DFT results

Q: What does r2SCAN give for CaCrZr2N4 in Cmcm?
A: The ρλ along the worst axis is 224 ×10⁻¹⁶ Ω m².